Within r2SCAN and r2SCAN+rVV10, MgCd2Se3 (#44) (remark: signs depend on the cell's orientation) is found to have a Pockels coefficient (r51) of 3.01 pm/V, a Pockels coefficient (r13) of 2.99 pm/V, a Pockels coefficient (r42) of -2.80 pm/V, a Pockels coefficient (r23) of -2.67 pm/V and a Pockels coefficient (r33) of 0.09 pm/V.

Within r2SCAN, Zr2Pt2AlBi (#122) (remark: signs depend on the cell's orientation) is found to have a Pockels coefficient (r41) of -0.83 pm/V and a Pockels coefficient (r63) of -0.78 pm/V.

Within r2SCAN, Sr2MgSnO5 (#36) (remark: signs depend on the cell's orientation) is found to have a Pockels coefficient (r33) of 2.41 pm/V, a Pockels coefficient (r13) of 1.30 pm/V, a Pockels coefficient (r42) of -0.86 pm/V, a Pockels coefficient (r51) of 0.30 pm/V and a Pockels coefficient (r23) of 0.08 pm/V.

Within r2SCAN and r2SCAN+rVV10, KLaGeS4 (P21) (remark: signs depend on the cell's orientation) is found to have a Pockels coefficient (r41) of 0.16 pm/V and a Pockels coefficient (r63) of -0.06 pm/V.

ordered Hf0.5Zr0.5O2 (#4) was studied in r2SCAN (remark: signs depend on the cell's orientation), where its Pockels coefficient (r41) equals -0.24 pm/V and its Pockels coefficient (r52) equals -0.18 pm/V.

ZnInGaTe3S (#1) was studied in r2SCAN and r2SCAN+rVV10 (remark: signs depend on the cell's orientation), where its Pockels coefficient (r42) equals 0.31 pm/V, its Pockels coefficient (r33) equals -0.30 pm/V, its Pockels coefficient (r23) equals -0.22 pm/V, its Pockels coefficient (r12) equals -0.19 pm/V, its Pockels coefficient (r61) equals -0.19 pm/V and its Pockels coefficient (r13) equals -0.12 pm/V.

Sr2CaWN4 (Pmn21) was studied in r2SCAN (remark: signs depend on the cell's orientation), where its Pockels coefficient (r33) equals 3.64 pm/V, its Pockels coefficient (r13) equals -1.84 pm/V, its Pockels coefficient (r23) equals -1.84 pm/V, its Pockels coefficient (r51) equals -1.28 pm/V and its Pockels coefficient (r42) equals -0.99 pm/V.

CdSiN2 (#122) was studied in r2SCAN (remark: signs depend on the cell's orientation), where its Pockels coefficient (r63) equals -0.41 pm/V and its Pockels coefficient (r41) equals -0.26 pm/V.

Within r2SCAN, CeHf7O16 (#1) (remark: signs depend on the cell's orientation) is found to have a Pockels coefficient (r53) of -1.31 pm/V, a Pockels coefficient (r21) of 1.24 pm/V, a Pockels coefficient (r33) of 0.86 pm/V, a Pockels coefficient (r13) of 0.67 pm/V, a Pockels coefficient (r51) of 0.50 pm/V and a Pockels coefficient (r52) of -0.45 pm/V.

Within r2SCAN, ordered Mg0.5Cd0.5S (#8) (remark: signs depend on the cell's orientation) is found to have a Pockels coefficient (r11) of 2.00 pm/V, a Pockels coefficient (r42) of -1.64 pm/V, a Pockels coefficient (r23) of -1.59 pm/V, a Pockels coefficient (r31) of -0.93 pm/V, a Pockels coefficient (r53) of -0.93 pm/V and a Pockels coefficient (r62) of -0.85 pm/V.

La2Mo2O9 (#1) was studied in r2SCAN (remark: signs depend on the cell's orientation), where its Pockels coefficient (r52) equals 1.61 pm/V, its Pockels coefficient (r41) equals 1.60 pm/V, its Pockels coefficient (r23) equals 1.55 pm/V, its Pockels coefficient (r21) equals -1.39 pm/V, its Pockels coefficient (r12) equals 1.26 pm/V and its Pockels coefficient (r63) equals 1.08 pm/V.

GaAl(PO4)2 (#5) was studied in r2SCAN (remark: signs depend on the cell's orientation), where its Pockels coefficient (r61) equals 0.58 pm/V, its Pockels coefficient (r32) equals -0.57 pm/V, its Pockels coefficient (r63) equals 0.50 pm/V, its Pockels coefficient (r12) equals 0.36 pm/V, its Pockels coefficient (r41) equals 0.34 pm/V and its Pockels coefficient (r43) equals -0.16 pm/V.

ScAlCO (#186) was studied in r2SCAN (remark: signs depend on the cell's orientation), where its Pockels coefficient (r33) equals 7.05 pm/V, its Pockels coefficient (r51) equals -2.16 pm/V and its Pockels coefficient (r13) equals -0.63 pm/V.

Cd3SeS2 (#43) was studied in r2SCAN and r2SCAN+rVV10 (remark: signs depend on the cell's orientation), where its Pockels coefficient (r42) equals -3.35 pm/V, its Pockels coefficient (r23) equals -3.34 pm/V, its Pockels coefficient (r51) equals 3.34 pm/V, its Pockels coefficient (r13) equals 3.33 pm/V and its Pockels coefficient (r33) equals 0.01 pm/V.

LaYO3 (C2) was studied in r2SCAN (remark: signs depend on the cell's orientation), where its Pockels coefficient (r52) equals 0.04 pm/V and its Pockels coefficient (r63) equals 0.00 pm/V.

plumboselite (Pb3O2(SeO3)) (#36) was studied in r2SCAN and r2SCAN+rVV10 (remark: signs depend on the cell's orientation), where its Pockels coefficient (r33) equals -3.03 pm/V, its Pockels coefficient (r23) equals -1.94 pm/V, its Pockels coefficient (r42) equals -0.66 pm/V, its Pockels coefficient (r13) equals 0.49 pm/V and its Pockels coefficient (r51) equals 0.29 pm/V.

CaLa4Si3O13 (P63) was studied in r2SCAN (remark: signs depend on the cell's orientation), where its Pockels coefficient (r33) equals 1.35 pm/V, its Pockels coefficient (r13) equals -0.98 pm/V, its Pockels coefficient (r41) equals -0.56 pm/V and its Pockels coefficient (r51) equals -0.13 pm/V.

RbCu2VS4 (Ama2) was studied in r2SCAN (remark: signs depend on the cell's orientation), where its Pockels coefficient (r33) equals 1.42 pm/V, its Pockels coefficient (r42) equals 1.15 pm/V, its Pockels coefficient (r23) equals 1.12 pm/V, its Pockels coefficient (r51) equals -0.92 pm/V and its Pockels coefficient (r13) equals -0.11 pm/V.

γ-TeO2 (P212121) was studied in r2SCAN (remark: signs depend on the cell's orientation), where its Pockels coefficient (r41) equals 1.56 pm/V, its Pockels coefficient (r52) equals 0.97 pm/V and its Pockels coefficient (r63) equals 0.80 pm/V.

ordered ZnSe0.8S0.2 (#156) was studied in r2SCAN (remark: signs depend on the cell's orientation), where its Pockels coefficient (r33) equals 2.46 pm/V, its Pockels coefficient (r13) equals -1.13 pm/V, its Pockels coefficient (r51) equals -1.08 pm/V and its Pockels coefficient (r22) equals 0.03 pm/V.

Within r2SCAN, Ba2TiGe2O8 (P4bm) (remark: signs depend on the cell's orientation) is found to have a Pockels coefficient (r51) of 5.96 pm/V, a Pockels coefficient (r13) of 2.81 pm/V and a Pockels coefficient (r33) of -0.79 pm/V.

Within r2SCAN, gamma-Li2BeSiO4 (remark: signs depend on the cell's orientation) is found to have a Pockels coefficient (r63) of -0.14 pm/V, a Pockels coefficient (r52) of -0.13 pm/V and a Pockels coefficient (r41) of -0.04 pm/V.

Within r2SCAN and r2SCAN+rVV10, NaInBr4 (P212121) (remark: signs depend on the cell's orientation) is found to have a Pockels coefficient (r63) of -0.89 pm/V, a Pockels coefficient (r41) of 0.72 pm/V and a Pockels coefficient (r52) of -0.55 pm/V.

Zn3Al2Se6 (#146) was studied in r2SCAN (remark: signs depend on the cell's orientation), where its Pockels coefficient (r33) equals -1.87 pm/V, its Pockels coefficient (r51) equals 1.13 pm/V, its Pockels coefficient (r13) equals 0.98 pm/V, its Pockels coefficient (r11) equals 0.60 pm/V, its Pockels coefficient (r41) equals 0.14 pm/V and its Pockels coefficient (r22) equals -0.05 pm/V.